Computed values

GGA-PBEsol gives LuGaF6 in R-3, No. 148 a G_H of 23.56 GPa, a Hill-averaged Young's modulus of 41.61 GPa, an elastic constant C11 of 40.09 GPa, an elastic constant C12 of -24.80 GPa and an elastic constant C13 of 10.10 GPa.
SCAN gives Tl2Te in P-3m1 (+1.5% biaxial strain in the (0001) plane) a computed bandgap energy of 0.3 eV.
r²SCAN predicts that Pb3AsClBr2 in P4/mmm, No. 123 (remark: doubtful: differences from other cells or methods may come from unequal k-meshes, smearings or other settings) has a G_H of 17.55 GPa, a Hill-averaged Young's modulus of 45.56 GPa, an elastic constant C11 of 88.64 GPa, an elastic constant C12 of 14.57 GPa, an elastic constant C13 of 10.32 GPa and an elastic constant C33 of 90.64 GPa.
SCAN predicts that SiBi4Te7 in P-3m1, No. 164 ((0001) in-plane biaxial strain of -1.5%) has a computed bandgap energy of 0.6 eV.
GGA-PBEsol predicts that MgBe3SeTe3 in R3m, No. 160 (remark: without LO-TO splitting) has a highest phonon wavenumber at q = 0 (without LO–TO splitting) of 523 cm⁻¹.
DFT-LDA gives Hf2TiCr3C2 in P3m1, No. 156 (remark: doubtful: it includes the strain energy of another functional's geometry) an E_f of -0.1 eV/atom.
When SiC (P63mc) is measured, the formation enthalpy is -65.2 kJ/mol (6H, 298 K). HSE gives moissanite-6H (SiC) (initial symmetry P63mc) (remark: doubtful: it includes the strain energy of another functional's geometry) an E_f of -0.3 eV/atom.
PET-OMat-S (machine-learned potential) gives Hf5TaSiC3 in P3m1 an average volume per atom of 16 Å^3/atom.